Simulation summary

- TaGeSi (P3212), (0001) surface, 11.1 Å film: optB88-vdW electronic density of states near the Fermi level (within about 0.2 eV) 0.685 states/eV per atom
- Ta<sub>2</sub>NbC<sub>3</sub> (Immm), (001)-oriented surface, 14.3 Å film: DFT (PBEsol) electronic density of states near the Fermi level (within about 0.2 eV) 0.413 states/eV per atom
- Ti<sub>2</sub>Cu (I4/mmm), (001)-oriented surface, 21.2 Å film: r2SCAN meta-GGA electronic density of states near the Fermi level (within about 0.2 eV) 1.050 states/eV per atom
- HfVB<sub>2</sub> (Pmn2<sub>1</sub>), (100)-oriented surface, 9.2 Å film: DFT (PBEsol) electronic density of states near the Fermi level (within about 0.2 eV) 0.567 states/eV per atom
- YAlSi (Cmcm), (110) surface, 14.9 Å film: DFT (PBE) electronic density of states near the Fermi level (within about 0.2 eV) 0.458 states/eV per atom
- TaWN<sub>2</sub> (P-6m2), (11-20)-oriented surface, 7.3 Å film: DFT-LDA electronic density of states near the Fermi level (within about 0.2 eV) 0.464 states/eV per atom
- Ru, (0001) slab, about 13 Å thick: r2SCAN meta-GGA electronic density of states near the Fermi level (within about 0.2 eV) 0.949 states/eV per atom
- face-centered cubic La: RPBE electronic density of states near the Fermi level (within about 0.2 eV) 2.019 states/eV per atom, Fermi velocity averaged over the Fermi surface 3.604 10⁵ m/s